DFT results

Within rev-vdW-DF2 on r2SCAN+rVV10 geometries, the reaction Si-C + H2 → Si-H + H-C of one molecule with one Si-C bond in a-SiCN:H with 39 at.% H (modeled as Si36N22C28H54) (at one 1.95 Å bond picked for a low transition state, with the attacked Si bonded to 2 N and 2 C, and the leaving C to 1 H and 3 Si at angles of 85°, 108° and 122° to the bond) (remark: not checked against measurements; the glass is a bond-switching model) is found to have an energy of the molecule beside the bond before it reacts (relative to the free gas and the empty glass) of -0.15 eV.
Within rev-vdW-DF2 on r2SCAN+rVV10 geometries, the reaction Si-H + HF → Si-F + H2 of one molecule with one Si-H bond in non-crystalline SiC hydrogenated to 42 at.% H (cell formula Si40C44H60) (at one 1.48 Å bond picked as typical, with the attacked Si bonded to 1 H and 3 C, and the leaving H to 1 Si) (remark: not checked against measurements; the glass is a bond-switching model) is found to have an energy of the molecule beside the bond before it reacts (relative to the free gas and the empty glass) of -0.30 eV.
Within PBE0-D3(BJ) on r2SCAN+rVV10 geometries, the reaction Si-CH3 + HF → Si-F + CH4 of one molecule with one Si-CH3 bond in organosilicate glass (SiCOH) with two methyl groups to three Si (modelled as Si27C18O45H54) (at one 1.83 Å bond picked for a low transition state, with the attacked Si bonded to 3 O and 1 C, and the leaving C to 3 H and 1 Si at angles of 110°, 111° and 113° to the bond) (remark: not checked against measurements; the glass is a bond-switching model) is found to have an energy of the molecule beside the bond before it reacts (relative to the free gas and the empty glass) of -0.36 eV.
The reaction Si-O + HF → Si-F + H-O of one molecule with one Si-O bond in amorphous SiO2 of ordinary density, built by bond switching (at one 1.61 Å bond picked as typical, with the attacked Si bonded to 4 O, and the leaving O to 2 Si at an angle of 141° to the bond) was studied in rev-vdW-DF2 on r2SCAN+rVV10 geometries (remark: not checked against measurements; the glass is a bond-switching model), where its energy of the molecule beside the bond before it reacts (relative to the free gas and the empty glass) equals -0.25 eV.
Within r2SCAN on r2SCAN+rVV10 geometries, the reaction P-O + H2 → P-H + H-O of one molecule with one P-O bond in B/P co-doped amorphous silica (3 B and 2 P per 14 Si, Si28B6P4O75 supercell) (at one 1.57 Å bond picked as typical, with the attacked P bonded to 4 O, and the leaving O to 1 P and 1 Si at an angle of 128° to the bond) (remark: not checked against measurements; the glass is a bond-switching model) is found to have an energy of the molecule beside the bond before it reacts (relative to the free gas and the empty glass) of -0.01 eV.
The reaction Si-N + H2O → Si-OH + H-N of one molecule with one Si-N bond in a-Hf2Si2O5N2 (at one 1.69 Å bond picked as typical, with the attacked Si bonded to 2 O and 2 N, and the leaving N to 3 Si at angles of 120° and 151° to the bond) was studied in r2SCAN+rVV10 (remark: not checked against measurements; a learned potential made the glass; other bonds change too; the search is unsure in glasses with a metal), where its energy of the molecule beside the bond before it reacts (relative to the free gas and the empty glass) equals -1.52 eV.